First-principles data

PBEsol+D3(BJ) run on Bi1 Mg3 (space group #221) (remark: doubtful: it includes the strain energy of another functional's geometry) finished: heat of formation = -0.1 eV/atom
PET-OMat-S (machine-learned potential) run on Al5 In3 N4 P4 (space group #8) finished: heat of formation = -0.5 eV/atom
PBE run on HfZrSi2O8 (space group I-4m2) finished: heat of formation = -3.2 eV/atom
PBE run on Mo2 Se8 Sn1 Ta1 (space group #187) (remark: doubtful: it includes the strain energy of another functional's geometry) finished: heat of formation = -0.5 eV/atom
LDA run on Co1 Ge1 Ni3 Si3 (space group #6) finished: heat of formation = -0.5 eV/atom
AM05 run on Rh1 Ti1 (space group #166) finished: heat of formation = -0.5 eV/atom [experimental value: Rh1 Ti1 (phase not stated): formation enthalpy = -143 kJ/mol (calorimetry at 1400 K, high-temperature mixing calorimetry)]
PBEsol run on hexagonal LaBr₃ finished: heat of formation = -2.2 eV/atom [experimental value: formation enthalpy = -907.2 kJ/mol]
rev-vdW-DF2 run on Cl1 Fe1 O1 (space group #59) (remark: not the ground state) finished: heat of formation = -1.1 eV/atom [experimental value: formation enthalpy = -408.4 kJ/mol (rhombic, 298 K)]
r2SCAN+rVV10 run on Co4 Hf1 Si4 Zr1 (space group #12) (remark: doubtful: it includes the strain energy of another functional's geometry) finished: heat of formation = -0.7 eV/atom
PBEsol run on Ir1 Te2 (space group #12) (remark: doubtful: it includes the strain energy of another functional's geometry) finished: heat of formation = -0.2 eV/atom
LDA run on Al1 In2 O6 Sc1 (space group #146) (remark: doubtful: it includes the strain energy of another functional's geometry) finished: heat of formation = -2.7 eV/atom
rev-vdW-DF2 run on orthorhombic GeSe finished: heat of formation = -0.3 eV/atom [experimental value: formation enthalpy = -50.3 kJ/mol (298.15 K, fluorine combustion calorimetry)]
PBE run on ordered In₀.₂Ga₀.₈As (space group #82) (remark: doubtful: it includes the strain energy of another functional's geometry) finished: heat of formation = -0.3 eV/atom
PBE run on Te2 Zr1 (space group #164), 2D sheet, 1 layer (remark: doubtful: it includes the strain energy of another functional's geometry) finished: heat of formation = -0.9 eV/atom
PBEsol run on Al3 C3 In1 (space group #187) finished: heat of formation = 0.3 eV/atom
WC run on Nb1 O5 Ta1 (space group #26) (remark: doubtful: it includes the strain energy of another functional's geometry) finished: heat of formation = -2.7 eV/atom